DFT results

HISS run on BeCdSe2 (Pna21), (100) surface, 6.7 Å film finished: electron affinity = 3.37 eV
GAM run on AgAsLi2S4 (100) surface (I-42m), film thickness 11.1 Å finished: electron affinity = 4.53 eV
HSE06 run on Cd3O2S (010) surface (Cc), film thickness 11.3 Å finished: electron affinity = 4.93 eV
HSE06 run on ScNbPt2Sn2 (Pmn21), (100) surface, 4.4 Å film finished: electron affinity = 3.94 eV
PBEsol run on Ga2InP2Sb (010) surface (Imm2), film thickness 10.3 Å finished: electron affinity = 4.30 eV
rVV10 run on copper(III) fluoride (CuF3) (C2/m), atomically thin sheet, 2 monolayers finished: electron affinity = 8.80 eV
PBEsol run on Al3As3GaSb (11-20) surface (P3m1), film thickness 4.1 Å finished: electron affinity = 3.81 eV
HSE06 run on K2NaNbO4 (100) surface (I-4), film thickness 8.6 Å finished: electron affinity = 0.97 eV
MS2 run on CdMgS3Zn (100) surface (Imm2), film thickness 7.9 Å finished: electron affinity = 3.63 eV
r2SCAN run on Bi2GeS4 (R-3m), atomically thin sheet, 1L nanosheet finished: electron affinity = 5.05 eV
HSE06 run on Mg4SeTe3 (R3m), (11-20) surface, 6.7 Å film finished: electron affinity = 3.04 eV
PBEsol run on HfLaO6Sb (11-20) surface (P312), film thickness 10.8 Å finished: electron affinity = 4.14 eV